When the tetragonal iridium rhodium germanide IrRhGe$_4$(110) surface [I4$_1$/amd] (film 4.2 angstroms in thickness) is calculated with r2SCAN+SOC, the workfunction is 4.8 eV.